Simulation summary

Ag1 Al1 Pd5 (space group P1, triclinic) was studied in r2SCAN-L (remark: doubtful: it includes the strain energy of another functional's geometry), where its mixing energy relative to Ag₆Al and Pd₆Al in the R-3 structure equals -32.63 meV per atom.
Ag2 Al1 Pd4 (space group P1, triclinic) was studied in HSE (remark: doubtful: it includes the strain energy of another functional's geometry), where its mixing energy relative to Ag₆Al and Pd₆Al in the R-3 structure equals -71.44 meV per atom.